{"formula": "amorphous InGaZnO4 (cooled at 3 K/ps)", "case": "O atom (bonded to 2 In and 3 Zn; to 2 In and 2 Zn without the defect; 2.66 Å from the defect) at an O vacancy holding one H (charge -1; as H on metal; the missing O was bonded to 1 In, 1 Ga and 2 Zn; nearest metals Zn at 1.6 Å, Zn at 1.9 Å, Ga at 2.2 Å, In at 2.6 Å and Ga at 3.0 Å)", "xc": "r²SCAN", "remark": "such values missed their lab check; a learned potential made the glass; metals trap two of the electrons, and in HSE06 such forms are almost never as stable as charge +1; the sign means little, as η is near 1", "quadrupole coupling C_Q of ¹⁷O [MHz]": -1.55, "field-gradient asymmetry η": 0.94}